compound & symmetry & theory & relative energy vs. the P42/mnm polymorph [meV per atom] \\
\hline
MgS & P6$_{3}$mc & DFT (LDA) & -33.08 \\